DD-r²SCAN run on InP, Tc_{In}, net spin 2 μB at charge +2 and 1 μB at charge +1 (remark: such values missed their lab check) finished: luminescence band width at 0 K for capture of an electron by the defect with charge +2 = 0.12 eV
r2SCAN run on amorphous In-Ga-Zn oxide (In:Ga:Zn = 1:1:2), In atom (bonded to 5 O; 3.31 Å from the defect) at an O vacancy (charge +2; the missing O was bonded to 4 In; nearest metals In at 2.3 Å, In at 2.4 Å, In at 2.4 Å, Zn at 2.8 Å and In at 3.3 Å) (remark: not checked against measurements; a learned potential made the glass; includes a lasting rearrangement of the glass; without the cell's charged background, about 0.2 eV higher per unit of positive charge; with the core hole its sign may differ) finished: initial-state In 1s core-level binding energy shift relative to the In average in the defect-free film = 0.54 eV, initial-state chemical shift of the In 1s XPS binding energy from the same atom's defect-free value = -0.03 eV
HSE06 on r²SCAN geometries run on amorphous gallium zinc oxide with an atomic Ga:Zn ratio of 1:5, O atom (neighbours Ga at 1.87 Å (which has 4 O), Zn at 1.89 Å (3 O), Zn at 1.99 Å (4 O), Zn at 2.37 Å (4 O); 2.66 Å from the defect) at an O vacancy (charge +2; the missing O was bonded to 1 Ga and 2 Zn; nearest metals Zn at 2.2 Å, Zn at 2.3 Å, Ga at 2.7 Å, Ga at 3.1 Å and Zn at 3.3 Å) (remark: such values missed their lab check; a learned potential made the glass; includes a lasting rearrangement of the glass) finished: oxygen-17 quadrupolar coupling C_Q = 3.77 MHz, EFG asymmetry parameter η = 0.44
r²SCAN on r²SCAN+rVV10 geometries run on Si0.5Ge0.5(100)-(2×1), with one H on each dimer atom, N atom (in C9H17N2Zr; bonded to 2 C and Zr; one of 2 alike) of the adsorbed product of the step Si-H* + ZrCp(NMe2)3 → Si-Zr(C5H5)(NMe2)2* + HNMe2, coverage 0.82 per nm² (remark: one random arrangement of the alloy; the product may have lower forms) finished: N Bader charge (ground state) = -1.29 e, final-state Bader charge of N, including the core-hole charge = -1.21 e, screening electrons gained by the adsorbate with the core hole (Bader count, which overstates charge transfer) = 0.21, spread of initial-state N 1s binding-energy shifts over like sites (maximum minus minimum) = 0.27 eV
LAK with a full core hole on r²SCAN geometries run on a-Ga₂O₃, O atom (of a hydroxyl; neighbours Ga at 2.05 Å (which has 6 O), Ga at 2.12 Å (5 O), Ga at 2.19 Å (5 O); H at 0.979 Å; 0.98 Å from the defect) at interstitial H (charge +1; as a hydroxyl; nearest metals Ga at 2.5 Å, Ga at 2.5 Å, Ga at 2.6 Å, Ga at 2.8 Å and Ga at 2.8 Å), 1 eV broadening, energy scale calibrated to ZnO's measured peak (remark: not checked against measurements; a learned potential made the glass) finished: absorption cross-section at the only O K-edge peak = 1.81 Mb
LAK on r²SCAN geometries run on amorphous indium gallium oxide with an atomic In:Ga ratio of 3:1, In atom (neighbours O at 2.06, 2.10, 2.18 and 2.29 Å; H at 1.74 Å; nearest metal In at 3.20 Å; 1.74 Å from the defect) at an O vacancy holding one H (charge -1; as H on metal; the missing O was bonded to 4 In; nearest metals In at 1.7 Å, In at 2.3 Å, In at 2.4 Å, In at 2.7 Å and In at 3.2 Å) (remark: such values missed their lab check, which had only other elements; a learned potential made the glass; it may ionize in a larger cell; metals trap two of the electrons, and in HSE06 such forms are almost never as stable as charge +1; the sign means little, as η is near 1) finished: ¹¹⁵In NQCC (C_Q) = -413 MHz, EFG asymmetry parameter η = 0.89
optB88-vdW on rev-vdW-DF2 geometries run on bare NiAl(110), ordered monolayer of the phosphonic acid C4H11O3P (R-PO(OH)2 → RPO3* + H2, R = butyl), 4.33 molecules per nm², 1 per cell (remark: not checked against measurements; noisy by about 0.05 eV) finished: bare-substrate work function = 4.91 eV
PBEsol run on monolayer MoTe₂ with an adsorbed Mg_4 cluster, unreacted with the surface (remark: the same calculation in r2SCAN+rVV10 missed its lab check) finished: E(heaped or upright) − E(flat-lying) = 0.27 eV
RPBE on r²SCAN geometries run on monolayer of MoS2, one impact of a neutral 25 eV F atom, incident along the normal, on a line that passes 1.44 Å from S at the top and 1.89 Å from S at the top, slab at 0 K, at the moment of the greatest force on the projectile (remark: not checked against measurements; one trajectory, not a mean) finished: E_pot − E_pot(slab at rest, projectile at ∞) = 5.92 eV
ωB97X-D3(BJ) run on product complex of the gas-phase silylation Co(Me-amd)2 + SiH4 → Co(Me-amd)(SiH3) + HMe-amd, quartet; HMe-amd: N,N'-dimethylacetamidine, Me-amd: N,N'-dimethylacetamidinate finished: Co-N bond length (bond that breaks during the reaction) = 2.06 angstrom, Co-N Mayer bond order (bond broken by the reaction) = 0.49, H-Si bond length (bond that breaks during the reaction) = 2.52 angstrom, H-Si Mayer bond order (bond broken by the reaction) = 0.10, Co–Si separation for the bond created by the reaction = 2.43 angstrom, Mayer bond order of the new Co–Si bond made by the reaction = 0.85
r2SCAN run on an extra Ag atom in hydrogenated amorphous silicon carbonitride (SiCN:H) with 39% H, charge +1, mean over cells (remark: the glass is a bond-switching model) finished: Bader charge of Ag at the migration saddle point = 0.57 e, net spin moment at the transition state of migration = 0.0 μ_B, shortest interatomic distance to Ag at the migration transition state = 1.94 angstrom, transition-state strain energy of the glass matrix for migration = 0.58 eV
RPBE on r²SCAN geometries run on hexagonal TiB₂ [P6/mmm], In_{B} (remark: not checked against measurements; may not be converged with the cell's size) finished: dissolution energy of In with elemental bulk In and B as reference states = 8.65 eV
HSE06 on r²SCAN geometries run on amorphous In-Zn oxide (In:Zn = 1:3), H atom (neighbours Zn at 1.84 Å (which has 3 O), In at 1.87 Å (4 O), Zn at 2.20 Å (4 O); nearest O at 2.56 and 2.62 Å) at an O vacancy holding one H (charge +1; as H on metal; the missing O was bonded to 1 In and 3 Zn; nearest metals In at 1.8 Å, Zn at 2.1 Å, Zn at 2.2 Å, Zn at 2.2 Å and In at 3.3 Å) (remark: such values missed their lab check, which had only other elements; a learned potential made the glass) finished: nuclear quadrupole coupling constant C_Q of ²H = 0.041 MHz, EFG asymmetry parameter η = 0.73
transition-state theory on PBEsol with r²SCAN+rVV10's prefactor run on single Hf adatom at a densely packed step edge of Ir(100) (remark: the same calculation in r2SCAN+rVV10 missed its lab check on barriers) finished: k_hop,down per path (T = 25 °C) = 1.1e-21 s⁻¹, k_hop,down per path (T = 100 °C) = 5.4e-15 s⁻¹, k_hop,down per path (T = 250 °C) = 2.3e-07 s⁻¹, k_hop,down per path (T = 400 °C) = 0.0039 s⁻¹
HSE06 on r²SCAN+rVV10 geometries run on polar orthorhombic (Pca21) HfO2 with Ba on 6.25% of the cation sites and compensating vacancies on 3.12% of the O sites, clamped to the polar phase's (001) plane at +2% biaxial strain, in its own lowest orientation, one quasi-random Hf30Ba2O62 cell (remark: not checked against measurements) finished: HOMO energy relative to the polar Pca2_1 film, anion-aligned = -0.02 eV, conduction-band offset relative to the polar Pca21 film (anion-aligned) = 0.11 eV
r²SCAN ΔSCF on r²SCAN+rVV10 geometries run on bare (110)-oriented tantalum surface, surface Ta atom (bonded to H and 10 Ta, and to C of the adsorbate; 0.1 Å above the adsorbate-free surface's top heavy atom; one of 2 alike) beside the adsorbed product of the step OMe* → H2C=O* + H* (earlier: OMe is adsorbed alone), coverage 0.81 per nm² (remark: the product may have lower forms) finished: BE(Ta 4f7/2) relative to the Fermi edge with single-line experimental calibration = 22.06 eV, Ta 4f7/2 chemical shift referenced to the substrate's own Ta 4f7/2 line = 0.49 eV, initial-state term of ΔE_B(Ta 4f7/2) relative to the substrate line = 0.55 eV, final-state (screening) contribution to the Ta 4f7/2 binding energy shift from the substrate line = -0.06 eV
r²SCAN+rVV10//rev-vdW-DF2 run on CH₃N(CH₃)CH₂CH₂NCH₂ adsorbed on the Al-terminated Ni₂Al₃(101̄1) surface (remark: the same calculation in rev-vdW-DF2 missed its lab check) finished: adsorption energy (negative values indicate binding) = -3.34 eV, formation energy referenced to gas-phase CH₄, NH₃ and H₂ = 3.64 eV
HSE06 on r²SCAN geometries run on amorphous oxide with a metal composition of In:Ga:Zn = 3:1:2, O atom (bonded to 1 In, 1 Ga and 1 Zn; 3.91 Å from the defect) at interstitial H (charge -1; as a hydroxyl; nearest metals Ga at 2.3 Å, Zn at 2.6 Å, In at 2.7 Å, Ga at 2.8 Å and In at 2.8 Å) (remark: such values missed their lab check; a learned potential made the glass; it may ionize in a larger cell; metals trap two of the electrons, and in HSE06 such forms are almost never as stable as charge +1) finished: oxygen-17 quadrupolar coupling C_Q = -3.65 MHz
r²SCAN+rVV10 run on bare Ge(100) p(2×2) surface with tilted dimers, Si atom (in C4H12NSi; bonded to 2 H and N, and to Ge of the surface) of the adsorbed product of the step SiH2(NEt2)2 → SiH2(NEt2)* + NEt2*, coverage 0.78 per nm² (remark: the product may have lower forms) finished: length of the shortest silicon–hydrogen bond = 1.48 angstrom, Si-H bond length (max) = 1.49 angstrom, internuclear distance of the silicon-nitrogen bond = 1.72 angstrom, r(Si_ads–Ge_surf) = 2.41 angstrom, vertical distance above the highest heavy atom of the adsorbate-free surface = 2.0 angstrom
r²SCAN + harmonic transition-state theory run on cubic Al [Fm3̄m], Sᵢ diffusion, under 1 bar of S2, as if the solution stayed dilute and no compound formed (remark: not checked against measurements; the barrier differs much at the rougher settings that chose the path) finished: base-10 logarithm of the permeability in atoms per meter per second at 100 °C = -8.8, base-10 logarithm of the permeability in atoms per meter per second at 400 °C = 3.0, base-10 logarithm of the permeability in atoms per meter per second at 800 °C = 8.6
r²SCAN+rVV10 run on α-cristobalite SiO2(101) with 4.9 single silanols per nm², reaction O-SiH3* + MeNH2 → O-SiH2(NHMe)* + H2 (co-reactant's ligand exchange; following O-H* + SiH3(NiPr2) → O-SiH3* + HNiPr2; the grafted Si is bonded to one O of the surface), 1.63 nm² cell finished: top of the slab's occupied states referenced to vacuum before the step = -8.12 eV, pre-reaction slab LUMO (vs. vacuum) = -1.52 eV, change in the slab's outward dipole per supercell on going from the initial surface to the saddle point = 0.52 e Å
r²SCAN + transition-state theory with a kT/h prefactor run on N dangling bond (back-bonded to two Si) near the SiO₂/Si₃N₄ interface, 6.6 Å into the amorphous Si3N4 from interface 2, total charge 0, reaction: N-H → bare N + H on a nearby anion (remark: one path at one site in one model; not checked against measurements) finished: log10(k_f/s⁻¹) with zero-point energy correction at 125 °C = -5.8, log10(k_f/s⁻¹) with zero-point energy correction at 400 °C = 2.1
r²SCAN with a full core hole run on amorphous oxide with a metal composition of In:Ga:Zn = 10:1:1, O atom (neighbours Ga at 1.88 Å (which has 5 O), Zn at 1.93 Å (4 O), In at 2.13 Å (5 O); 1.88 Å from the defect) at an O vacancy (charge +2; the missing O was bonded to 2 In and 1 Zn; nearest metals Zn at 2.2 Å, In at 2.3 Å, In at 2.9 Å, Ga at 3.0 Å and In at 3.6 Å) (remark: such values missed their lab check; a learned potential made the glass) finished: shift in the O K-edge absorption threshold with respect to the same atom without the defect = 0.10 eV, O K-edge XAS centroid shift vs. the same atom in the defect-free structure = 0.28 eV
G0W0@ωB97X-D3(BJ)//ωB97X-D3(BJ) run on gaseous InMe2(Me-amd), name: (N,N'-dimethylacetamidinato)dimethylindium (remark: not checked against measurements) finished: vertical ionization energy from occupied level 2 (counted from the HOMO, degenerate levels as one) = 8.9 eV, vertical ionization energy from occupied level 3 (counted from the HOMO, degenerate levels as one) = 9.4 eV, vertical ionization energy from occupied level 4 (counted from the HOMO, degenerate levels as one) = 10.4 eV, vertical ionization energy from occupied level 5 (counted from the HOMO, degenerate levels as one) = 11.6 eV, vertical ionization energy from occupied level 6 (counted from the HOMO, degenerate levels as one) = 12.4 eV, vertical ionization energy from occupied level 7 (counted from the HOMO, degenerate levels as one) = 13.3 eV
ωB97M-V/SMD//B3LYP-D4 run on the aqueous oxidation of the Si-Ge bond of Si(GeH3)(OH)2-GeH3 (a cluster model of SiGe) by HO2⁻, 2 further explicit waters, etchant at 1 mol/L, multistep oxidation (remark: this method missed its lab check; the change with temperature is unreliable; rough, as its top isn't a saddle; ωB97M-V's barriers for Ge and SiGe are far above those from measured etch rates) finished: ΔG‡(80 °C, largest rise from reactants or any earlier minimum) = 35.4 kJ/mol, base-10 logarithm of the per-bond Eyring rate in s⁻¹ at 80 °C and an etchant concentration of 1 mol L⁻¹ = 7.6
r²SCAN ΔSCF on r²SCAN+rVV10 geometries run on clean GaN(101̄0), Al atom (in C4H10AlO; bonded to O and C, and to 2 N and Ga of the surface) of reacted AlMe2(OiPr) (split into C4H10AlO (on Ga and N) and CH3 (on Ga)), coverage 1.01 per nm² (remark: not checked against measurements; other products may be lower) finished: Al 2p3/2 XPS chemical shift with respect to Al bound to O and 2 C in gas-phase dimethylaluminium isopropoxide = -0.52 eV, initial-state part of the Al 2p3/2 shift (relative to Al bonded to O and 2 C in gaseous AlMe2(OiPr)) = 1.23 eV, Al 2p3/2 CLS, final-state (screening) term, relative to Al bonded to O and 2 C in gaseous AlMe2(OiPr) = -1.75 eV
HSE06 run on Al_Sn in free-standing puckered monolayer SnSe (remark: such sites, shapes and spins missed their lab check) finished: total spin magnetisation (q = -1) = 0.0 μ_B, nearest-neighbour Al–Se distance in charge state -1 = 2.38 angstrom, Bader (QTAIM) charge of the Al atom, q = -1 = 2.19 e
RPBE run on cubic RuSi [Pm3̄m], in uniaxial strain normal to (110), lateral lattice held (remark: past the first instability in r2SCAN) finished: true stress at 9% tensile strain = 23.6 GPa, true stress at 12% tensile strain = 27.8 GPa, true stress at 15% tensile strain = 30.5 GPa, true stress at 18% tensile strain = 31.9 GPa, true stress at 21% tensile strain = 32.5 GPa, true stress at 24% tensile strain = 32.3 GPa
r²SCAN+rVV10 run on Ge at the Cu(111)/bilayer graphene coincidence interface, most stable site, one solute atom per 0.66 nm², matched at 12:13 surface cells, rotated by 16.1°, graphene strained by -1.5% and -1.5% (remark: an idealized interface, with no sites tried inside the graphene) finished: minimum Ge-Cu distance from the solute = 2.52 angstrom, minimum Ge-C distance from the solute = 3.25 angstrom, Bader charge of the germanium solute = -0.08 e, Hirshfeld magnetic moment of the germanium solute = 0.00 μ_B, Voronoi polyhedral volume of the Ge solute atom = 14.8 Å3
r²SCAN ΔSCF on HSE06 geometries run on HfO₂/SiO₂/Si(001), O atom (bonded to 2 Si at 1.60 to 1.65 Å with an angle of 154°; 2.5 Å from the defect's centre; at the Si/SiO2 interface at the channel's upper face) at interstitial H (charge +1; 0.9 Å into the Si from the Si/SiO2 interface at the channel's upper face) in a stack (remark: atoms' shifts narrowly missed their lab check; one small model of the interface) finished: O 1s core-level shift relative to the mean binding energy inside the defect-free amorphous SiO₂ on the channel's upper face = -0.09 eV
ωB97M-V//ωB97X-D3(BJ) run on gaseous Hf(NMe2)3(OAc), name: (acetato)tris(dimethylamido)hafnium (remark: not checked against measurements; the ion is at best metastable) finished: electron affinity E(optimized neutral) − E(optimized anion) = -0.23 eV, vertical detachment energy of the anion = 1.39 eV
RPBE//rev-vdW-DF2 run on (CH₃)₂NNH₂* → CH₃N(CH₂)NH₂* + H* step on Mo(110) with a PhCH3 precoverage of 1.1 nm⁻², 1.75 nm² cell (remark: the clean surface's cell may differ in width) finished: ΔΔE_TS (covered − clean, each vs. gas phase) = 0.25 eV